Computed values

[r²SCAN] Mo3B2 in P4/mbm, dilute P dopant: dilute heat of solution of P = -0.09 eV, enthalpy of solution of P at saturation = 1.34 eV, V(cell with one P solute) − V(pristine cell) = 6.3 Å^3
[r²SCAN] MgZr5N6 in C2/m, dilute P solute: dilute heat of solution of P = 0.53 eV, enthalpy of solution of P at saturation = 2.52 eV, V(cell with one P solute) − V(pristine cell) = 12.7 Å^3
[r²SCAN] Co10GaB3 in Fm-3m, dilute P solute: dilute heat of solution of P = -0.93 eV, enthalpy of solution of P at saturation = 0.44 eV, V(cell with one P solute) − V(pristine cell) = -3.9 Å^3
[r²SCAN] Hf3N in R-3c, dilute P solute: dilute heat of solution of P = -1.78 eV, enthalpy of solution of P at saturation = 1.50 eV, V(cell with one P solute) − V(pristine cell) = 14.3 Å^3
[r²SCAN] NiSi in Pmmn, dilute P dopant: dilute heat of solution of P = 0.42 eV, enthalpy of solution of P at saturation = 0.72 eV, V(cell with one P solute) − V(pristine cell) = 0.2 Å^3
[r²SCAN] C49 HfSi2, dilute P dopant: dilute heat of solution of P = 0.02 eV, enthalpy of solution of P at saturation = 1.18 eV, V(cell with one P solute) − V(pristine cell) = -1.3 Å^3, solution enthalpy difference (at saturation minus from the element) = 1.16 eV
[r²SCAN] FeCo3B4 in Pm, dilute P dopant: dilute heat of solution of P = 0.74 eV, enthalpy of solution of P at saturation = 1.54 eV, V(cell with one P solute) − V(pristine cell) = 5.9 Å^3
[r²SCAN] CuSi in Immm, dilute P dopant: dilute heat of solution of P = 0.04 eV, enthalpy of solution of P at saturation = 0.55 eV, V(cell with one P solute) − V(pristine cell) = 0.0 Å^3
[r²SCAN] MoB-type WB, dilute P dopant: dilute heat of solution of P = 2.00 eV, enthalpy of solution of P at saturation = 2.81 eV, V(cell with one P solute) − V(pristine cell) = 6.4 Å^3
[r²SCAN] La2AgSi3 in Fmmm, dilute P solute: dilute heat of solution of P = -1.35 eV, enthalpy of solution of P at saturation = 1.14 eV, V(cell with one P solute) − V(pristine cell) = -3.6 Å^3, solution enthalpy difference (at saturation minus from the element) = 2.49 eV
[r²SCAN] ordered Zr0.5Ti0.5N in R-3m, dilute P dopant: dilute heat of solution of P = 0.66 eV, enthalpy of solution of P at saturation = 2.79 eV, V(cell with one P solute) − V(pristine cell) = 12.2 Å^3